gaseous SnMe3(CH2tBu)
functional: PBE0-D3(BJ)
molecular dipole: 0.22 D
HOMO energy level: -7.22 eV
calculated HOMO-LUMO energy gap: 6.86 eV
zero-point energy (ZPE): 674.9 kJ/mol
standard molar entropy at 298 K: 519 J/(mol K)
strongest infrared absorption peak, harmonic wavenumber: 778 cm-1

free pair of neutral copper and silver atoms, lowest-energy state found, separate α and β spatial orbitals
functional: scalar-relativistic r²SCAN
⟨S²⟩ at 0.7 Å: 0.00
⟨S²⟩ at 0.8 Å: 0.00
⟨S²⟩ at 0.9 Å: 0.00
⟨S²⟩ at 1 Å: 2.01
⟨S²⟩ at 1.1 Å: 0.00
⟨S²⟩ at 1.2 Å: 0.00